crystal  system  functional  remark  result
Ta-site Pd in amorphous Ta$_4$N$_5$  averaged over the different sites  r2SCAN  not checked against measurements; a learned potential made the glass; some hops differ from the host atom's; sites were chosen for an easy hop of the host's atom  attractive interaction energy with a neighbouring Ta vacancy (negative if repulsive) -0.67 eV
Ge on Ta's site in amorphous Ta36Si14N50  mean over sites  r2SCAN  not checked against measurements; a learned potential made the glass; only 1 site gave a value; sites were chosen for an easy hop of the host's atom  attractive interaction energy with a neighbouring Ta vacancy (negative if repulsive) -0.04 eV; E$_m$ into a neighbouring V_Ta 1.05 eV; ΔQ relative to Ta self-diffusion (ΔE$_m$ − E$_b$, vacancy mechanism, E$_b$ > 0 for attraction) 0.08 eV
Ta-site Ti in amorphous Cu$_{50}$Ta$_{50}$  averaged over the different sites  PBEsol on r2SCAN geometries  not checked against measurements; a learned potential made the glass; only 2 sites gave a value; sites were chosen for an easy hop of the host's atom  attractive interaction energy with a neighbouring Ta vacancy (negative if repulsive) 0.09 eV; E$_m$ into a neighbouring V_Ta 0.18 eV
Ta-site Ga in amorphous TaN  averaged over the different sites  RPBE on r2SCAN geometries  not checked against measurements; a learned potential made the glass; only 1 site gave a value; sites were chosen for an easy hop of the host's atom  attractive interaction energy with a neighbouring Ta vacancy (negative if repulsive) 0.37 eV; ΔQ relative to Ta self-diffusion (ΔE$_m$ − E$_b$, vacancy mechanism, E$_b$ > 0 for attraction) -1.82 eV